Relaxed structures from a DFT study of W substituting for Ru at the coincidence interface of RuAl(110) with O-terminated α-quartz SiO2(0001)

They can include metastable forms and reference structures, such as a clean host or a free molecule. Learned potentials proposed many of the starting structures, and made any amorphous part.

A periodic cell (Al66O72Ru65Si30W), relaxed in r2SCAN with the first 38 atoms held:
234
Lattice="0 8.4365 0 -14.9137 0 0 -0.4803 -0.4658 24.4985" pbc="T T T"
Si -7.204 1.386 21.048
Si -12.244 1.448 21.085
Si -4.684 5.603 21.059
Si -9.737 5.685 21.062
Si -2.287 1.564 21.209
Si -14.626 5.866 21.15
O -5.94 1.934 21.897
O -3.353 5.96 21.913
O -13.342 0.714 22.037
O -10.944 1.733 22.004
O -10.786 4.905 22.041
O -5.75 5.009 22.131
O -13.321 6.007 22.081
O -8.534 6.11 22.073
O -8.107 0.61 22.187
O -1.005 1.626 22.215
O -3.445 1.168 22.319
O -0.766 5.387 22.341
Al -2.356 5.418 23.339
Al -5.171 1.172 23.378
Al -14.395 1.254 23.397
Ru -10.044 3.383 23.498
Ru -6.549 3.363 23.513
Al -11.093 0.989 23.643
Al -8.234 5.227 23.639
Al -11.251 5.661 23.627
Ru -9.485 7.542 23.556
Ru -12.856 7.611 23.581
Ru -3.693 7.573 23.608
Al -8.305 1.555 23.715
Ru -0.801 3.388 23.709
Al -14.129 5.356 23.68
Ru -6.838 7.683 23.672
Al -2.236 1.227 23.808
Ru -3.743 3.349 23.796
Al -5.337 5.646 23.759
Ru -0.823 7.485 23.801
Ru -12.723 3.238 23.884
Ru -6.243 1.72 1.103
Ru -12.247 1.818 1.053
Ru -3.24 5.911 1.111
Ru -9.245 5.959 1.139
Ru -0.344 6.012 1.146
Ru -9.264 1.729 1.181
Ru -0.245 1.704 1.198
Ru -3.337 1.764 1.185
Al -7.768 3.843 1.162
Al -4.844 3.87 1.246
Ru -12.219 5.93 1.179
Ru -6.303 5.966 1.179
Al -10.74 8.051 1.156
Al -4.76 8.057 1.192
Al -1.74 3.822 1.294
Al -13.818 3.898 1.323
Al -10.638 3.877 1.311
Al -13.651 8.064 1.257
Al -7.781 8.069 1.256
Al -1.862 8.108 1.276
Al -13.696 1.734 3.324
Al -10.758 1.743 3.306
Al -7.736 1.72 3.287
Al -4.814 1.748 3.304
Al -1.788 1.73 3.303
Ru -12.231 3.848 3.336
Ru -9.221 3.828 3.34
Ru -3.288 3.838 3.313
Ru -6.295 3.858 3.29
Al -10.723 5.945 3.316
Al -4.754 5.946 3.27
Al -13.73 5.959 3.322
Al -7.789 5.969 3.307
Al -1.797 5.961 3.315
Ru -12.207 8.058 3.306
Ru -9.268 8.069 3.306
Ru -6.257 8.055 3.311
Ru -3.314 8.07 3.302
Ru -0.29 8.063 3.301
Ru -0.304 3.844 3.376
Ru -9.248 1.749 5.449
Ru -6.269 1.738 5.423
Ru -3.296 1.748 5.396
Ru -0.286 1.732 5.44
Al -10.762 3.837 5.423
Al -7.719 3.846 5.433
Al -1.81 3.848 5.442
Al -4.795 3.853 5.384
Ru -6.26 5.961 5.396
Ru -3.282 5.96 5.403
Al -13.734 8.054 5.397
Al -10.72 8.058 5.416
Al -7.775 8.065 5.396
Al -4.767 8.071 5.426
Al -1.804 8.078 5.357
Ru -12.233 1.712 5.453
Al -13.685 3.848 5.462
Ru -9.25 5.931 5.455
Ru -12.224 5.957 5.458
Ru -0.311 5.968 5.451
Al -10.784 1.72 7.527
Al -7.733 1.717 7.525
Al -4.748 1.742 7.536
Al -1.82 1.783 7.473
Ru -3.356 3.869 7.506
Ru -0.291 3.853 7.532
Al -13.732 5.918 7.53
Al -10.741 5.937 7.539
Al -7.725 5.976 7.484
Al -4.76 5.991 7.471
Ru -6.278 8.084 7.507
Ru -3.207 8.078 7.492
Ru -0.312 8.084 7.544
Al -13.693 1.772 7.57
Ru -9.205 3.83 7.587
Ru -6.282 3.838 7.591
Al -1.808 5.95 7.566
Ru -12.287 8.047 7.564
Ru -9.302 8.057 7.604
Ru -12.132 3.83 7.673
Al -1.863 3.949 9.449
Al -4.713 8.189 9.426
Ru -9.282 1.67 9.597
Al -13.829 3.818 9.606
Ru -9.167 5.99 9.609
Ru -6.219 5.953 9.601
Ru -0.373 1.746 9.658
Ru -6.228 1.782 9.722
Al -4.749 3.837 9.695
Ru -7.826 3.878 9.708
Ru -12.271 5.913 9.69
Ru -13.863 8.023 9.654
W -10.893 8.047 9.684
Al -1.808 8.028 9.684
Al -7.588 8.079 9.661
Ru -3.152 1.783 9.771
Ru -10.418 3.85 9.842
Ru -0.277 5.939 9.809
Ru -3.376 6.022 9.768
Ru -12.258 1.68 9.899
Al -7.811 1.867 11.533
Ru -12.195 3.65 11.5
Ru -9.303 7.895 11.505
Al -4.886 6.725 11.606
Al -4.663 1.566 11.72
Al -1.507 2.573 11.716
Al -1.981 5.646 11.743
Al -10.796 5.891 11.685
Al -14.053 1.095 11.771
Al -7.6 5.933 11.753
Al -10.518 1.82 11.976
Al -13.551 6.312 11.953
O -4.654 -0.038 12.662
O -2.271 3.979 12.661
O -7.611 4.559 12.822
O -14.451 8.011 12.81
O -14.923 2.372 12.943
O -8.937 2.41 12.889
O -13.546 4.65 12.86
O -6.305 6.704 12.876
O -11.966 6.652 12.984
O -10.457 0.407 13.119
O -4.558 2.663 13.078
O -1.783 6.641 13.145
Si -3.482 3.608 13.756
Si -8.414 3.651 13.824
Si -0.803 7.67 13.844
Si -5.728 7.906 13.812
Si -14.08 3.483 13.857
Si -11.247 7.733 13.979
O -1.661 0.525 14.35
O -6.814 0.557 14.3
O -4.181 4.954 14.32
O -9.651 4.428 14.539
O -12.93 2.67 14.695
O -12.368 0.086 14.832
O -14.989 4.302 14.914
O -2.733 2.865 14.979
O -7.464 3.019 14.98
O -10.225 6.965 14.98
O -15.03 6.993 15.143
O -4.992 7.302 15.111
Si -12.351 1.478 15.649
Si -2.115 1.505 15.564
Si -7.09 1.569 15.568
Si -4.484 5.853 15.634
Si -9.673 5.608 15.66
Si -14.659 5.596 15.835
O -10.84 1.772 16.155
O -13.091 5.647 16.214
O -8.171 5.825 16.223
O -5.733 1.685 16.424
O -0.809 1.887 16.418
O -3.103 6.045 16.441
O -8.315 1.025 16.474
O -3.211 0.851 16.558
O -5.625 5.211 16.59
O -10.624 5.158 16.886
O -13.264 1.246 16.956
Si -9.715 1.317 17.244
O -0.607 5.43 17.179
Si -7.06 5.403 17.33
Si -4.565 1.138 17.394
Si -12.106 5.411 17.471
Si -14.736 1.394 17.581
Si -2.143 5.546 17.634
O -10.132 -0.05 18.014
O -4.996 -0.251 18.077
O -7.468 4.033 18.091
O -2.604 4.089 18.124
O -0.36 -0.004 18.183
O -9.565 2.508 18.323
O -12.609 4.109 18.282
O -6.99 6.572 18.445
O -12.105 6.697 18.451
O -4.339 2.218 18.58
O -14.681 2.496 18.757
O -2.189 6.612 18.847
Si -8.57 3.477 19.153
Si -6.028 7.629 19.188
Si -11.103 7.761 19.155
Si -3.543 3.439 19.252
Si -13.644 3.558 19.39
Si -1.225 7.786 19.381
O -6.891 0.396 19.812
O -11.966 0.528 19.79
O -4.535 4.554 19.836
O -9.347 4.718 19.822
O -14.523 4.763 19.998
O -2.173 0.452 20.066
O -10.3 7.032 20.349
O -7.917 2.659 20.368
O -5.213 6.972 20.401
O -2.618 2.959 20.497
O -15.122 7.245 20.507
O -12.828 2.868 20.585

A periodic cell (Al66O72Ru65Si30W), relaxed in r2SCAN with the first 38 atoms held:
234
Lattice="0 8.4365 0 -14.9137 0 0 -0.4803 -0.4658 24.4985" pbc="T T T"
Si -7.204 1.386 21.048
Si -12.244 1.448 21.085
Si -4.684 5.603 21.059
Si -9.737 5.685 21.062
Si -2.287 1.564 21.209
Si -14.626 5.866 21.15
O -5.94 1.934 21.897
O -3.353 5.96 21.913
O -13.342 0.714 22.037
O -10.944 1.733 22.004
O -10.786 4.905 22.041
O -5.75 5.009 22.131
O -13.321 6.007 22.081
O -8.534 6.11 22.073
O -8.107 0.61 22.187
O -1.005 1.626 22.215
O -3.445 1.168 22.319
O -0.766 5.387 22.341
Al -2.356 5.418 23.339
Al -5.171 1.172 23.378
Al -14.395 1.254 23.397
Ru -10.044 3.383 23.498
Ru -6.549 3.363 23.513
Al -11.093 0.989 23.643
Al -8.234 5.227 23.639
Al -11.251 5.661 23.627
Ru -9.485 7.542 23.556
Ru -12.856 7.611 23.581
Ru -3.693 7.573 23.608
Al -8.305 1.555 23.715
Ru -0.801 3.388 23.709
Al -14.129 5.356 23.68
Ru -6.838 7.683 23.672
Al -2.236 1.227 23.808
Ru -3.743 3.349 23.796
Al -5.337 5.646 23.759
Ru -0.823 7.485 23.801
Ru -12.723 3.238 23.884
Ru -6.243 1.719 1.103
Ru -12.245 1.817 1.053
Ru -3.241 5.912 1.112
Ru -9.244 5.959 1.139
Ru -0.343 6.013 1.144
Ru -9.263 1.728 1.182
Ru -0.243 1.702 1.196
Ru -3.338 1.762 1.185
Al -7.768 3.843 1.162
Al -4.844 3.869 1.244
Ru -12.217 5.929 1.179
Ru -6.302 5.966 1.18
Al -10.74 8.051 1.156
Al -4.759 8.056 1.198
Al -1.74 3.821 1.286
Al -13.815 3.897 1.322
Al -10.637 3.877 1.312
Al -13.648 8.062 1.258
Al -7.778 8.069 1.256
Al -1.863 8.107 1.276
Al -13.688 1.731 3.319
Al -10.758 1.744 3.31
Al -7.733 1.72 3.291
Al -4.815 1.745 3.306
Al -1.788 1.727 3.296
Ru -12.228 3.845 3.34
Ru -9.218 3.828 3.341
Ru -3.285 3.837 3.303
Ru -6.293 3.858 3.288
Al -10.723 5.941 3.317
Al -4.754 5.946 3.274
Al -13.726 5.956 3.319
Al -7.785 5.969 3.309
Al -1.798 5.96 3.31
Ru -12.203 8.053 3.308
Ru -9.266 8.069 3.303
Ru -6.26 8.054 3.319
Ru -3.308 8.068 3.31
Ru -0.288 8.061 3.299
Ru -0.308 3.842 3.364
Ru -9.246 1.744 5.446
Ru -6.266 1.745 5.434
Ru -3.29 1.737 5.391
Ru -0.285 1.732 5.421
Al -13.698 3.845 5.434
Al -10.757 3.835 5.422
Al -7.721 3.846 5.423
Al -1.816 3.842 5.434
Al -4.772 3.853 5.365
Ru -6.26 5.955 5.408
Ru -3.273 5.964 5.404
Ru -0.311 5.952 5.434
Al -13.748 8.048 5.403
Al -10.708 8.058 5.42
Al -7.782 8.065 5.416
Al -4.772 8.069 5.428
Al -1.775 8.072 5.379
Ru -12.235 1.701 5.466
Ru -9.249 5.936 5.452
Ru -12.223 5.96 5.472
Al -10.764 1.718 7.531
Al -7.751 1.707 7.532
Al -4.729 1.732 7.533
Al -1.802 1.763 7.457
Ru -0.295 3.841 7.516
Ru -3.348 3.864 7.507
Al -13.762 5.922 7.524
Al -10.726 5.939 7.549
Al -7.746 5.989 7.494
Al -4.746 5.999 7.468
Ru -6.278 8.086 7.517
Ru -3.199 8.075 7.489
Al -13.733 1.746 7.564
Ru -9.194 3.832 7.56
Ru -6.248 3.835 7.567
Al -1.791 5.955 7.567
Ru -12.274 8.043 7.567
Ru -9.332 8.059 7.636
Ru -0.273 8.066 7.584
Ru -12.177 3.816 7.651
Al -4.686 8.192 9.422
Al -1.842 3.963 9.452
Ru -9.298 1.706 9.624
Al -13.894 3.818 9.628
Ru -6.208 5.977 9.6
Ru -0.387 1.72 9.674
Ru -6.213 1.766 9.719
Al -4.724 3.833 9.699
W -10.561 3.863 9.704
Ru -7.645 3.899 9.651
Ru -12.312 5.854 9.68
Ru -9.174 5.956 9.668
Ru -13.631 8.022 9.705
Al -1.778 8.004 9.682
Al -7.611 8.087 9.655
Ru -12.278 1.753 9.837
Ru -3.126 1.784 9.763
Ru -0.287 5.946 9.797
Ru -3.385 6.023 9.767
Ru -10.999 8.05 9.755
Al -7.802 1.951 11.513
Ru -12.2 3.58 11.535
Ru -9.292 7.892 11.486
Al -4.863 6.749 11.608
Al -4.642 1.57 11.713
Al -1.478 2.597 11.731
Al -1.963 5.663 11.733
Al -10.826 5.951 11.663
Al -14.071 1.11 11.782
Al -7.587 5.914 11.764
Al -13.624 6.306 11.947
Al -10.468 1.826 11.972
O -4.638 -0.021 12.669
O -2.263 3.992 12.663
O -14.482 8.025 12.811
O -8.907 2.428 12.902
O -7.595 4.593 12.892
O -13.547 4.67 12.876
O -11.987 6.672 12.949
O -6.293 6.728 12.856
O -14.922 2.389 12.967
O -10.442 0.406 13.097
O -4.547 2.677 13.061
O -1.811 6.652 13.15
Si -3.48 3.623 13.752
Si -0.831 7.684 13.846
Si -5.724 7.922 13.809
Si -14.078 3.505 13.874
Si -8.412 3.663 13.86
Si -11.258 7.743 13.953
O -1.686 0.542 14.345
O -6.811 0.571 14.299
O -4.189 4.964 14.313
O -9.669 4.422 14.556
O -12.931 2.7 14.724
O -12.375 0.114 14.794
O -14.999 4.321 14.924
O -2.743 2.882 14.984
O -7.476 3.022 15.02
O -10.252 6.964 14.962
O -15.055 7.013 15.146
O -4.997 7.31 15.109
Si -12.355 1.486 15.648
Si -2.123 1.52 15.566
Si -7.094 1.564 15.581
Si -4.495 5.858 15.63
Si -9.694 5.617 15.66
Si -14.674 5.618 15.841
O -10.841 1.764 16.157
O -13.107 5.679 16.219
O -8.192 5.841 16.224
O -5.737 1.68 16.434
O -0.808 1.891 16.411
O -3.118 6.045 16.445
O -8.318 1.004 16.479
O -3.212 0.862 16.566
O -5.643 5.218 16.579
O -13.269 1.225 16.95
O -10.642 5.173 16.889
Si -9.718 1.307 17.246
O -0.62 5.445 17.185
Si -7.076 5.41 17.324
Si -4.566 1.137 17.403
Si -12.124 5.421 17.474
Si -14.74 1.387 17.576
Si -2.157 5.548 17.637
O -10.142 -0.06 18.012
O -4.995 -0.256 18.08
O -7.481 4.038 18.084
O -2.61 4.086 18.122
O -0.374 -0.008 18.175
O -9.565 2.5 18.325
O -12.628 4.109 18.268
O -6.996 6.574 18.444
O -12.118 6.693 18.471
O -4.344 2.214 18.592
O -14.682 2.486 18.755
O -2.204 6.612 18.854
Si -8.574 3.476 19.151
Si -6.031 7.627 19.189
Si -11.109 7.758 19.16
Si -3.545 3.437 19.255
Si -13.65 3.554 19.387
Si -1.232 7.784 19.379
O -6.893 0.395 19.812
O -11.967 0.528 19.791
O -4.536 4.554 19.836
O -9.353 4.714 19.822
O -14.526 4.757 20.002
O -2.174 0.452 20.067
O -7.913 2.66 20.365
O -10.297 7.033 20.351
O -5.217 6.971 20.401
O -2.617 2.96 20.498
O -15.124 7.242 20.5
O -12.824 2.868 20.579

A periodic cell (Al66O72Ru65Si30W), relaxed in r2SCAN with the first 38 atoms held:
234
Lattice="0 8.4365 0 -14.9137 0 0 -0.4803 -0.4658 24.4985" pbc="T T T"
Si -7.204 1.386 21.048
Si -12.244 1.448 21.085
Si -4.684 5.603 21.059
Si -9.737 5.685 21.062
Si -2.287 1.564 21.209
Si -14.626 5.866 21.15
O -5.94 1.934 21.897
O -3.353 5.96 21.913
O -13.342 0.714 22.037
O -10.944 1.733 22.004
O -10.786 4.905 22.041
O -5.75 5.009 22.131
O -13.321 6.007 22.081
O -8.534 6.11 22.073
O -8.107 0.61 22.187
O -1.005 1.626 22.215
O -3.445 1.168 22.319
O -0.766 5.387 22.341
Al -2.356 5.418 23.339
Al -5.171 1.172 23.378
Al -14.395 1.254 23.397
Ru -10.044 3.383 23.498
Ru -6.549 3.363 23.513
Al -11.093 0.989 23.643
Al -8.234 5.227 23.639
Al -11.251 5.661 23.627
Ru -9.485 7.542 23.556
Ru -12.856 7.611 23.581
Ru -3.693 7.573 23.608
Al -8.305 1.555 23.715
Ru -0.801 3.388 23.709
Al -14.129 5.356 23.68
Ru -6.838 7.683 23.672
Al -2.236 1.227 23.808
Ru -3.743 3.349 23.796
Al -5.337 5.646 23.759
Ru -0.823 7.485 23.801
Ru -12.723 3.238 23.884
Ru -6.242 1.717 1.101
Ru -12.247 1.817 1.055
Ru -3.241 5.911 1.111
Ru -9.246 5.959 1.14
Ru -0.342 6.013 1.145
Ru -9.265 1.729 1.182
Ru -0.245 1.702 1.197
Ru -3.339 1.763 1.184
Al -7.769 3.843 1.164
Al -4.847 3.87 1.243
Ru -12.218 5.929 1.181
Ru -6.303 5.967 1.179
Al -10.742 8.051 1.158
Al -4.759 8.055 1.201
Al -1.735 3.821 1.288
Al -13.816 3.897 1.324
Al -10.641 3.877 1.311
Al -13.65 8.063 1.26
Al -7.78 8.069 1.255
Al -1.864 8.107 1.276
Al -13.691 1.731 3.323
Al -10.762 1.742 3.309
Al -7.734 1.723 3.288
Al -4.816 1.742 3.307
Al -1.791 1.728 3.3
Ru -12.232 3.846 3.344
Ru -9.229 3.827 3.34
Ru -3.283 3.836 3.296
Ru -6.294 3.857 3.288
Al -10.725 5.943 3.32
Al -4.756 5.948 3.273
Al -13.728 5.958 3.321
Al -7.789 5.964 3.311
Al -1.798 5.958 3.31
Ru -12.208 8.054 3.312
Ru -9.265 8.068 3.304
Ru -6.265 8.053 3.317
Ru -3.308 8.067 3.311
Ru -0.293 8.062 3.302
Ru -0.304 3.841 3.374
Al -4.764 3.854 5.348
Ru -9.25 1.745 5.443
Ru -6.27 1.742 5.435
Ru -3.296 1.736 5.396
Ru -0.289 1.735 5.426
Al -10.771 3.836 5.434
Al -7.733 3.846 5.407
Al -1.826 3.842 5.433
Ru -0.315 5.95 5.434
Ru -6.262 5.957 5.405
Ru -3.276 5.965 5.404
Al -13.757 8.049 5.401
Al -10.706 8.059 5.416
Al -7.786 8.064 5.417
Al -4.775 8.068 5.43
Al -1.781 8.074 5.386
Ru -12.238 1.702 5.468
Al -13.683 3.846 5.461
Ru -9.252 5.934 5.459
Ru -12.226 5.965 5.473
Al -10.769 1.729 7.539
Al -7.763 1.696 7.52
Al -4.736 1.726 7.546
Al -1.811 1.759 7.467
Ru -6.254 3.833 7.538
Ru -0.307 3.843 7.511
Ru -3.359 3.862 7.513
Al -13.765 5.917 7.522
Al -7.745 5.999 7.484
Al -4.748 5.997 7.467
Ru -6.283 8.088 7.524
Ru -3.211 8.075 7.499
Al -13.735 1.759 7.564
Ru -9.213 3.835 7.563
Al -10.743 5.931 7.559
Al -1.801 5.958 7.567
Ru -12.273 8.049 7.556
Ru -9.338 8.063 7.645
Ru -0.273 8.065 7.588
Ru -12.163 3.822 7.718
Al -4.694 8.189 9.439
Al -1.85 3.956 9.455
Ru -9.292 1.719 9.639
Al -13.939 3.822 9.625
W -7.619 3.881 9.554
Ru -9.202 5.934 9.64
Ru -6.212 5.961 9.625
Al -7.639 8.055 9.644
Ru -0.392 1.714 9.671
Al -4.702 3.83 9.719
Ru -12.344 5.846 9.69
Ru -13.617 8.02 9.688
Ru -11.012 8.042 9.732
Al -1.787 8.01 9.686
Ru -12.298 1.756 9.847
Ru -6.264 1.776 9.779
Ru -3.156 1.78 9.773
Ru -3.39 6.021 9.772
Ru -0.303 5.954 9.793
Ru -10.457 3.849 9.856
Ru -12.253 3.574 11.484
Ru -9.331 7.878 11.497
Al -7.828 1.601 11.622
Al -4.868 6.717 11.63
Al -4.649 1.57 11.739
Al -1.507 2.568 11.728
Al -1.959 5.654 11.734
Al -10.852 5.9 11.658
Al -14.096 1.088 11.783
Al -7.601 6.017 11.777
Al -13.637 6.25 11.94
Al -10.51 1.83 11.985
O -4.644 -0.043 12.671
O -2.265 3.981 12.662
O -7.672 4.566 12.734
O -14.492 8.008 12.808
O -8.918 2.359 12.916
O -13.569 4.609 12.869
O -6.28 6.684 12.924
O -14.951 2.351 12.975
O -12.013 6.621 12.961
O -10.505 0.379 13.075
O -4.539 2.66 13.097
O -1.821 6.637 13.156
Si -8.397 3.646 13.785
Si -3.468 3.618 13.767
Si -0.836 7.666 13.848
Si -5.707 7.908 13.832
Si -14.098 3.459 13.882
Si -11.281 7.702 13.951
O -6.799 0.567 14.294
O -4.176 4.962 14.326
O -1.695 0.519 14.357
O -9.631 4.404 14.528
O -12.953 2.651 14.727
O -12.38 0.066 14.822
O -7.406 3.047 14.931
O -14.999 4.297 14.932
O -10.24 6.939 14.938
O -2.72 2.88 14.995
O -15.052 6.989 15.142
O -4.969 7.319 15.135
Si -2.113 1.51 15.573
Si -7.072 1.599 15.552
Si -9.675 5.594 15.636
Si -4.477 5.857 15.643
Si -12.358 1.451 15.655
Si -14.667 5.598 15.841
O -10.845 1.753 16.147
O -13.097 5.658 16.21
O -8.179 5.833 16.211
O -8.309 1.07 16.449
O -5.721 1.698 16.418
O -0.786 1.873 16.404
O -3.098 6.04 16.453
O -3.201 0.868 16.582
O -5.63 5.22 16.588
O -10.63 5.147 16.86
O -13.255 1.204 16.971
Si -9.71 1.326 17.235
O -0.603 5.434 17.193
Si -7.069 5.41 17.321
Si -4.566 1.145 17.401
Si -12.103 5.416 17.46
Si -14.73 1.381 17.582
Si -2.14 5.539 17.646
O -10.108 -0.042 18.014
O -5.004 -0.247 18.073
O -7.474 4.039 18.081
O -2.602 4.078 18.125
O -0.372 -0.008 18.186
O -9.57 2.519 18.314
O -12.609 4.118 18.278
O -6.999 6.577 18.439
O -12.084 6.704 18.435
O -4.352 2.218 18.595
O -14.675 2.495 18.747
O -2.194 6.602 18.862
Si -8.571 3.48 19.148
Si -11.089 7.767 19.15
Si -6.032 7.628 19.186
Si -3.544 3.437 19.256
Si -13.642 3.56 19.385
Si -1.231 7.782 19.387
O -6.894 0.393 19.813
O -11.957 0.528 19.79
O -4.533 4.556 19.835
O -9.346 4.718 19.822
O -14.523 4.761 19.998
O -2.179 0.45 20.069
O -10.294 7.033 20.346
O -7.915 2.656 20.36
O -5.215 6.969 20.395
O -2.616 2.96 20.499
O -15.123 7.246 20.51
O -12.827 2.867 20.579

A periodic cell (Al66O72Ru65Si30W), relaxed in r2SCAN with the first 38 atoms held:
234
Lattice="0 8.4365 0 -14.9137 0 0 -0.4803 -0.4658 24.4985" pbc="T T T"
Si -7.204 1.386 21.048
Si -12.244 1.448 21.085
Si -4.684 5.603 21.059
Si -9.737 5.685 21.062
Si -2.287 1.564 21.209
Si -14.626 5.866 21.15
O -5.94 1.934 21.897
O -3.353 5.96 21.913
O -13.342 0.714 22.037
O -10.944 1.733 22.004
O -10.786 4.905 22.041
O -5.75 5.009 22.131
O -13.321 6.007 22.081
O -8.534 6.11 22.073
O -8.107 0.61 22.187
O -1.005 1.626 22.215
O -3.445 1.168 22.319
O -0.766 5.387 22.341
Al -2.356 5.418 23.339
Al -5.171 1.172 23.378
Al -14.395 1.254 23.397
Ru -10.044 3.383 23.498
Ru -6.549 3.363 23.513
Al -11.093 0.989 23.643
Al -8.234 5.227 23.639
Al -11.251 5.661 23.627
Ru -9.485 7.542 23.556
Ru -12.856 7.611 23.581
Ru -3.693 7.573 23.608
Al -8.305 1.555 23.715
Ru -0.801 3.388 23.709
Al -14.129 5.356 23.68
Ru -6.838 7.683 23.672
Al -2.236 1.227 23.808
Ru -3.743 3.349 23.796
Al -5.337 5.646 23.759
Ru -0.823 7.485 23.801
Ru -12.723 3.238 23.884
Ru -6.242 1.72 1.103
Ru -12.245 1.816 1.052
Ru -3.24 5.911 1.11
Ru -9.244 5.958 1.14
Ru -0.344 6.011 1.142
Ru -9.262 1.728 1.182
Ru -0.243 1.703 1.194
Ru -3.338 1.763 1.184
Al -7.767 3.843 1.162
Al -4.844 3.869 1.245
Ru -12.215 5.927 1.178
Ru -6.301 5.965 1.179
Al -10.737 8.05 1.155
Al -4.763 8.056 1.192
Al -1.739 3.82 1.293
Al -13.816 3.896 1.321
Al -10.635 3.875 1.313
Al -13.648 8.062 1.258
Al -7.778 8.068 1.256
Al -1.862 8.108 1.273
Al -13.691 1.727 3.319
Al -10.753 1.743 3.307
Al -7.731 1.719 3.29
Al -4.813 1.745 3.305
Al -1.787 1.729 3.298
Ru -12.229 3.844 3.335
Ru -9.215 3.826 3.342
Ru -3.289 3.835 3.309
Ru -6.291 3.857 3.291
Al -10.717 5.94 3.316
Al -4.752 5.944 3.27
Al -13.726 5.958 3.316
Al -7.785 5.967 3.307
Al -1.796 5.955 3.31
Ru -12.197 8.053 3.303
Ru -9.26 8.068 3.308
Ru -6.258 8.052 3.318
Ru -3.315 8.067 3.296
Ru -0.29 8.06 3.297
Ru -0.299 3.84 3.371
Al -1.807 8.073 5.342
Ru -6.262 1.736 5.427
Ru -3.29 1.741 5.396
Ru -0.285 1.729 5.43
Al -10.758 3.832 5.422
Al -7.712 3.842 5.433
Al -4.786 3.849 5.385
Al -1.811 3.842 5.438
Ru -6.254 5.957 5.396
Ru -3.276 5.956 5.402
Ru -0.308 5.954 5.437
Al -13.732 8.047 5.377
Al -10.699 8.055 5.417
Al -7.776 8.064 5.417
Al -4.761 8.067 5.428
Ru -12.232 1.704 5.451
Ru -9.242 1.744 5.452
Al -13.68 3.841 5.457
Ru -9.24 5.93 5.457
Ru -12.219 5.954 5.454
Al -10.772 1.716 7.528
Al -7.725 1.71 7.528
Al -4.735 1.738 7.536
Al -13.705 1.773 7.546
Al -1.81 1.775 7.474
Ru -0.29 3.844 7.528
Ru -3.349 3.863 7.511
Al -13.735 5.891 7.508
Al -10.719 5.934 7.531
Al -7.711 5.981 7.482
Al -4.75 5.987 7.47
Ru -12.266 8.036 7.542
Ru -6.266 8.082 7.512
Ru -3.191 8.072 7.499
Ru -0.309 8.054 7.532
Ru -9.195 3.829 7.59
Ru -6.277 3.835 7.595
Al -1.81 5.936 7.563
Ru -12.128 3.822 7.68
Ru -9.317 8.063 7.662
Al -4.694 8.192 9.432
Al -1.859 3.954 9.454
W -13.829 8.027 9.529
Ru -9.259 1.667 9.604
Al -13.832 3.815 9.603
Ru -12.262 5.907 9.648
Ru -9.136 5.999 9.598
Ru -6.195 5.951 9.603
Ru -0.356 1.72 9.706
Ru -6.206 1.782 9.723
Al -4.744 3.834 9.7
Ru -7.814 3.876 9.705
Al -1.83 8.021 9.714
Al -7.545 8.079 9.673
Ru -3.135 1.793 9.778
Ru -10.392 3.848 9.835
Ru -0.269 5.94 9.835
Ru -3.37 6.019 9.779
Ru -10.937 8.039 9.759
Ru -12.26 1.648 9.875
Al -7.785 1.836 11.537
Ru -12.168 3.559 11.467
Ru -9.246 7.883 11.491
Al -10.772 5.921 11.626
Al -4.87 6.731 11.619
Al -4.649 1.577 11.729
Al -1.542 2.611 11.741
Al -1.948 5.692 11.767
Al -7.579 5.933 11.754
Al -14.082 1.238 11.868
Al -13.524 6.048 11.876
Al -10.472 1.799 11.992
O -4.654 -0.031 12.663
O -2.292 4.025 12.677
O -14.5 -0.218 12.843
O -7.624 4.564 12.822
O -8.9 2.381 12.905
O -13.425 4.556 12.923
O -11.984 6.644 12.908
O -6.287 6.697 12.889
O -14.988 2.457 12.996
O -10.434 0.362 13.092
O -4.537 2.662 13.097
O -1.779 6.709 13.151
Si -8.402 3.64 13.828
Si -3.491 3.642 13.776
Si -0.813 7.77 13.835
Si -5.725 7.915 13.816
Si -14.097 3.49 13.933
Si -11.267 7.701 13.935
O -6.817 0.564 14.296
O -4.213 4.985 14.316
O -1.735 0.581 14.356
O -9.654 4.385 14.549
O -12.361 0.07 14.804
O -13.003 2.636 14.784
O -15.001 4.394 14.912
O -10.255 6.917 14.935
O -2.744 2.933 15.023
O -7.439 3.027 14.983
O -15.04 7.083 15.14
O -4.996 7.329 15.127
Si -7.093 1.57 15.57
Si -2.132 1.555 15.584
Si -9.696 5.582 15.649
Si -4.503 5.872 15.641
Si -12.375 1.427 15.676
Si -14.676 5.687 15.837
O -10.868 1.751 16.176
O -13.109 5.714 16.222
O -8.202 5.825 16.224
O -5.748 1.675 16.442
O -0.795 1.905 16.41
O -8.333 1.029 16.456
O -3.126 6.047 16.454
O -3.211 0.896 16.591
O -5.649 5.226 16.586
O -10.653 5.146 16.874
O -13.278 1.148 16.98
Si -9.725 1.309 17.247
O -0.624 5.49 17.179
Si -7.083 5.41 17.328
Si -4.575 1.146 17.415
Si -12.127 5.419 17.469
Si -14.751 1.37 17.584
Si -2.16 5.55 17.64
O -10.129 -0.061 18.018
O -4.992 -0.252 18.089
O -7.478 4.039 18.092
O -2.599 4.079 18.117
O -0.419 -0.013 18.173
O -9.567 2.501 18.325
O -12.646 4.107 18.253
O -7.005 6.582 18.44
O -12.1 6.682 18.477
O -4.364 2.226 18.603
O -14.68 2.471 18.762
O -2.223 6.593 18.874
Si -8.576 3.475 19.154
Si -6.035 7.628 19.19
Si -11.101 7.757 19.163
Si -3.54 3.441 19.252
Si -13.653 3.549 19.385
Si -1.253 7.772 19.388
O -6.896 0.398 19.81
O -11.964 0.525 19.793
O -4.526 4.562 19.833
O -9.356 4.715 19.821
O -14.528 4.753 20.004
O -2.192 0.44 20.079
O -7.919 2.66 20.371
O -10.291 7.038 20.358
O -5.228 6.969 20.406
O -2.611 2.958 20.493
O -15.127 7.24 20.498
O -12.819 2.868 20.574
